Ba₅Bi₂Te₂ (Cmcm) by r²SCAN+rVV10 -> V/N 43 Å³/atom
Al2Te3 (Cc) by HSE06 -> formation enthalpy -0.6 eV atom⁻¹ [observed: Al2Te3 (phase not stated): formation enthalpy = -76.2 kcal/mol, or -0.661 eV/atom (298 K, calorimetry)]
Co2CrGe (Fm-3m), (211) surface by r2SCAN -> surface formation energy 2.4 J/m²
NbV₄O₄ (C2/m) by r2SCAN -> formation enthalpy -1.9 eV atom⁻¹
defect chalcopyrite CdAl₂Te₄, (102) facet by r²SCAN+rVV10 -> surface formation energy 0.6 J/m²
MgAl₂O₄ (P2/c) by TASK -> calculated band gap 7.4 eV
CaNi15Zn24 (P-1) by r2SCAN -> bulk modulus K 115 GPa
two-layer pseudowollastonite (CaSiO₃) by HSE06 -> calculated min. direct gap 6.58 eV
CuMgVO₄ (Cmcm) by r²SCAN+U -> formation enthalpy -2.2 eV atom⁻¹
Hf₃ReSi₃ (Cmcm) by r2SCAN -> formation enthalpy -0.8 eV atom⁻¹
CsTi₁₅AlSn₄Bi₄ (Amm2) by r²SCAN+rVV10 (remark: the magnetic order is undecided) -> maximum atomic magnetic moment μ_max 0.67 μB, magnetic polarization J 0.03 T, absolute DOS spin polarization at EF 21 %
ilmenite-type ZnSiO₃ by r2SCAN -> bulk modulus K 215 GPa [observed: bulk modulus = 216 GPa (ilmenite, static compression XRD)]
InGaAs₂ (Pca2₁), (010) facet by r²SCAN+rVV10 -> surface formation energy 0.7 J/m²
MgAl₆As₄Se₄ (F-43m) by r²SCAN+rVV10 -> V/N 24 Å³/atom
Rb₂Sc₂HfO₆ (P6₃/mcm) by r2SCAN -> V/N 16 Å³/atom
BiCu₂SbSe₂S₂ (Pmn2₁), (100) facet by r²SCAN+D4 -> surface formation energy 0.4 J/m²
LiGdHg₁₀Se₄S₈ (Pc), (001) facet by r²SCAN+rVV10 -> surface formation energy 0.4 J/m²
Sr₆Ti₅O₁₄(O₂)₂ (P2₁/c) by r²SCAN+U -> shear modulus μ 75 GPa, tensile modulus 190 GPa
Sr₈AgIn₁₄SbSe₁₆S₁₆ (Pm) by HSEsol -> calculated band gap in the presence of spin-orbit coupling 1.36 eV, ρ_calc 4.78 g/cm3, energy above the lowest-energy combination of other phases 32 meV atom⁻¹
Mo₁₇O₂₄ (R-3), (0001) facet, on: cation by r²SCAN+U -> Ead of CO on a metal(loid) cation -1.31 eV, Ead of H₂O on a metal(loid) cation -1.61 eV, adsorption energy difference (CO minus H₂O) at a metal or metalloid cation site 0.30 eV
Hf₂Ta₄Rh₇Sb₇ (P1), (01-1) facet by r2SCAN (remark: may be polar) -> surface formation energy 1.8 J/m²
Zn₂Ga₂S₅ (C2) by r2SCAN -> ρ_calc 3.81 g/cm3, energy above the lowest-energy combination of other phases 19 meV atom⁻¹, E_coh 3.47 eV atom⁻¹
Li₁₇MnTiTa₁₇O₃₆ (Cm) by HSE06 -> calculated band gap 0.5 eV
AuAl (P4/nmm) by r2SCAN -> bulk modulus K 112 GPa